compound, space group, method, result
Rb₂MgHF₃, Immm, DFT (r2SCAN), calculated least direct gap 5.93 eV
LiBaAs, P6̄m2, hybrid DFT (HSE06), calculated least direct gap 1.22 eV; calculated band gap with spin-orbit coupling 1.20 eV
C₂₈H₃₀MnN₆O₈S₂, P1̄, hybrid DFT (HSE06), calculated least direct gap 1.55 eV
Rb₃Y₃HfS₈, R3̄m, hybrid DFT (HSE06), calculated least direct gap 2.90 eV; calculated band gap with spin-orbit coupling 2.85 eV; calculated least direct gap with spin-orbit coupling 2.85 eV